Computed values

With r2SCAN+rVV10, we obtain for the reaction Si3H8(g) → Si2H5* + SiH3* (dissociative adsorption) at two neighbouring rebonded atoms at a step's foot (bare Si and bare Si) on otherwise H-saturated Si(001)(2×1) containing rebonded SB steps (A = 4.73 nm² per surface cell) a Si-Si distance at the transition state (a bond that the reaction forms, shorter of two) of 2.95 Å, a Si-Si distance at the transition state (a bond that the reaction forms, longer of two) of 2.99 Å, a d(Si–Si) at the TS (bond cleaved) of 2.39 Å and a lower bound on ν_imag at the transition state of 238 cm^-1.